First-principles data

tetragonal Hf1 N5 Sc4 (I4/mmm, no. 139)
functional: r²SCAN
density: 6.25 g/cm³
energy above competing phases: 16 meV/atom
cohesive energy: 6.82 eV/atom
states at Fermi level: 0.13 per eV per atom

monoclinic Ca1 F5 Ni1 (C2/c, no. 15)
functional: r²SCAN
density: 3.29 g/cm³
energy above competing phases: 33 meV/atom
cohesive energy: 4.49 eV/atom

CdI2-type MgI2
functional: r2SCAN+rVV10
density: 4.49 g/cm³
energy above competing phases: -654 meV/atom
cohesive energy: 2.80 eV/atom
lab value: density 4.43 g/cm³ (298 K), cohesive energy 174.3 kcal/mol (298 K)

tetragonal Al2 Ca3 O6 (I4/mmm, no. 139)
functional: r²SCAN
density: 3.56 g/cm³
energy above competing phases: 42 meV/atom
cohesive energy: 6.02 eV/atom
lab value: Al2 Ca3 O6 (cubic, Pa-3): density 3.04 g/cm³ (298 K)

tetragonal Cd8 Cu16 Sn7 Te32 Zr1 (I-42m, no. 121)
functional: r2SCAN+rVV10
density: 6.03 g/cm³
energy above competing phases: 33 meV/atom
cohesive energy: 3.16 eV/atom

cubic Al1 C1 Nd3 (Pm-3m, no. 221)
functional: r²SCAN
density: 5.90 g/cm³
energy above competing phases: 9 meV/atom
states at Fermi level: 0.35 per eV per atom

orthorhombic Br3 Sb1 (Pnma, no. 62)
functional: r2SCAN+rVV10
density: 4.52 g/cm³
energy above competing phases: 6 meV/atom
cohesive energy: 2.47 eV/atom
lab value: Br3 Sb1 (phase not stated): density 4.35 g/cm³ (298 K), cohesive energy 2.25 eV per atom (heats of formation)

cubic Ca1 Co4 Cu3 O12 (Im-3, no. 204)
functional: r²SCAN
density: 6.21 g/cm³
energy above competing phases: 12 meV/atom
cohesive energy: 4.60 eV/atom
states at Fermi level: 0.48 per eV per atom

triclinic Bi8 Ga15 P8 Ru1 (P1, no. 1)
functional: HSEsol
density: 6.51 g/cm³
energy above competing phases: 171 meV/atom

monoclinic Ba2BiSbO6, ISPIN = 1
functional: r2SCAN+rVV10
density: 7.49 g/cm³
cohesive energy: 5.00 eV/atom

trigonal C1 Hf6 N2 (P-31m, no. 162)
functional: PBEsol
density: 13.26 g/cm³
energy above competing phases: 27 meV/atom
states at Fermi level: 0.99 per eV per atom

monoclinic Cs2 Se4 Si1 (C2/m, no. 12)
functional: r2SCAN+rVV10
density: 4.14 g/cm³
energy above competing phases: -26 meV/atom
cohesive energy: 3.50 eV/atom

tetragonal Fe8 O23 Sr8 (I4/mmm, no. 139)
functional: r2SCAN+U
density: 5.47 g/cm³
energy above competing phases: 2 meV/atom
states at Fermi level: 0.07 per eV per atom

rhombohedral Cr3 Fe1 Mn2 O8 (R-3m, no. 166)
functional: r2SCAN+U
density: 4.91 g/cm³
energy above competing phases: 3 meV/atom

hexagonal Ba2 Cr1 O6 Sb1 (P6_3/mmc, no. 194)
functional: r²SCAN
density: 6.70 g/cm³
energy above competing phases: -21 meV/atom
cohesive energy: 5.23 eV/atom

orthorhombic Ag2 O4 Se1 (Fddd, no. 70)
functional: r²SCAN
density: 5.77 g/cm³
energy above competing phases: -55 meV/atom
cohesive energy: 3.34 eV/atom

trigonal Ga2 S3 (P-3m1, no. 164)
functional: r2SCAN+rVV10
density: 4.09 g/cm³
energy above competing phases: 148 meV/atom
cohesive energy: 3.73 eV/atom
lab value: Ga2 S3 (Cc): cohesive energy 3.92 eV per atom (heats of formation); Ga2 S3 (α, monoclinic, Cc): density 3.74 g/cm³

Zn6Ti36CN23 (Cm), no spin
functional: r²SCAN
density: 5.47 g/cm³
cohesive energy: 5.98 eV/atom
states at Fermi level: 0.448 per eV per atom

rhombohedral Sb2Se3 (R-3m)
functional: r2SCAN+D4
density: 5.83 g/cm³
energy above competing phases: 19 meV/atom
lab value: Sb2Se3 (Pnma): density 5.81 g/cm³ (300 K)

half-Heusler TiPdSn
functional: r2SCAN+rVV10
density: 7.80 g/cm³
energy above competing phases: -83 meV/atom
cohesive energy: 4.92 eV/atom

monoclinic Ba1 Te4 Th1 (C2/m, no. 12)
functional: r2SCAN+rVV10
density: 6.89 g/cm³
energy above competing phases: 9 meV/atom
cohesive energy: 4.58 eV/atom
states at Fermi level: 0.09 per eV per atom

triclinic Ca1 Mn4 O8 (P-1, no. 2)
functional: r2SCAN+U
density: 3.91 g/cm³
energy above competing phases: 43 meV/atom

orthorhombic Ag1 C1 K1 O3 (Ibca, no. 73)
functional: r²SCAN
density: 4.00 g/cm³
energy above competing phases: -42 meV/atom
cohesive energy: 4.73 eV/atom
lab value: Ag1 C1 K1 O3 (phase not stated): density 3.769 g/cm³

tetragonal Ir1 Mg7 Pr24 (P4/mmm, no. 123)
functional: r²SCAN
density: 6.07 g/cm³
energy above competing phases: 92 meV/atom
states at Fermi level: 1.18 per eV per atom